Computed values

the reaction MoOI4* → MoI4* + O* on Si-terminated tetragonal MoSi2(112) by RPBE//rev-vdW-DF2 (remark: the surface itself rearranges; an earlier saddle may be higher) → intrinsic activation energy of the surface step, from the adsorbed reactant 0.58 eV
reaction Ru(cymene)(chd)* → Ru(cyclo[C(CH(CH3)2)CHCHC(CH2)CHCH])(chd)* + H* on Ru(0001) precovered with 5.0 H per nm², 1.59 nm² cell, chd: 1,3-cyclohexadiene, cymene: p-cymene by r2SCAN+rVV10//rev-vdW-DF2 (remark: the same calculation in rev-vdW-DF2 missed its lab check on clean surfaces' barriers; the search may have missed a lower arrangement of the layer) → intrinsic activation energy of the surface step, from the adsorbed reactant 0.36 eV, transition-state energy relative to that on the clean surface, both referenced to the gas phase 0.12 eV
reaction Rh(cod)* → Rh* + cod* on Rh(111), cod: 1,5-cyclooctadiene by rev-vdW-DF2 (remark: this method missed its lab check; a much lower path may exist; DFT didn't follow the whole path) → intrinsic activation energy of the surface step, from the adsorbed reactant 1.46 eV
the reaction HCOO* → CO2* + H* on Mo(111) by RPBE//rev-vdW-DF2 (remark: the path may rise further; only an estimate, as no saddle converged) → intrinsic activation energy of the surface step, from the adsorbed reactant 0.42 eV
SiH2F* decomposition to SiHF* + H* on the Si termination of C49-TiSi2(021) in the a < c < b cell setting by rev-vdW-DF2 (remark: this method missed its lab check; the surface itself rearranges) → intrinsic activation energy of the surface step, from the adsorbed reactant 0.42 eV
N-transfer step from adsorbed NBN to the Ir(111) surface, NBN* → BN* + N* by r2SCAN+rVV10//rev-vdW-DF2 (remark: the same calculation in rev-vdW-DF2 missed its lab check) → intrinsic activation energy of the surface step, from the adsorbed reactant 0.95 eV
CH2NH2* → CH2NH* + H* on Ru/Si-terminated RuSi(110) with the CsCl structure by r2SCAN+rVV10//rev-vdW-DF2 (remark: the same calculation in rev-vdW-DF2 missed its lab check) → intrinsic activation energy of the surface step, from the adsorbed reactant 1.42 eV
reaction AlCpCl2* → AlCpCl* + Cl* on Al/Ni-terminated NiAl(110) by rev-vdW-DF2 (remark: this method missed its lab check) → intrinsic activation energy of the surface step, from the adsorbed reactant 0.34 eV, apparent activation barrier, referenced to the gas-phase reactant -1.33 eV
the reaction AlFI3* → AlFI2* + I* on Al-terminated Al3Ti(110) by rev-vdW-DF2 (remark: this method missed its lab check) → intrinsic activation energy of the surface step, from the adsorbed reactant 0.54 eV
dissociation of adsorbed CH3CHCHC into CH2CHCHC* and H* on Al-terminated RuAl(100) by RPBE//rev-vdW-DF2 (remark: the barrier may be too low, as DFT didn't follow the whole path) → intrinsic activation energy of the surface step, from the adsorbed reactant 1.34 eV
bond scission of adsorbed Co(CH2CHCH2)(CO) that gives Co(CH2CHCH2)* and CO* on the Si-terminated (111) surface of CoSi2 by rev-vdW-DF2 (remark: this method missed its lab check) → intrinsic activation energy of the surface step, from the adsorbed reactant 0.42 eV
the reaction CH3CHCH* → CH3CCH* + H* on N-terminated ε-TaN(10-11) by r2SCAN+rVV10//rev-vdW-DF2 (remark: the same calculation in rev-vdW-DF2 missed its lab check) → intrinsic activation energy of the surface step, from the adsorbed reactant 0.57 eV
H-transfer step from adsorbed CH3CH2CH2 to the Co(0001) surface, CH3CH2CH2* → CH3CH2CH* + H* by rev-vdW-DF2 (remark: this method missed its lab check) → intrinsic activation energy of the surface step, from the adsorbed reactant 0.48 eV
scission of surface-bound CH3NH2 into surface-bound CH3 and NH2 on the Al/Ir termination of IrAl(110) by optB88-vdW//rev-vdW-DF2 (remark: the same calculation in rev-vdW-DF2 missed its lab check) → intrinsic activation energy of the surface step, from the adsorbed reactant 2.07 eV, apparent activation barrier, referenced to the gas-phase reactant 0.96 eV
H-transfer step from adsorbed CH3N to the W(110) surface, CH3N* → CH2N* + H* by r2SCAN+rVV10//rev-vdW-DF2 (remark: the same calculation in rev-vdW-DF2 missed its lab check) → intrinsic activation energy of the surface step, from the adsorbed reactant 0.49 eV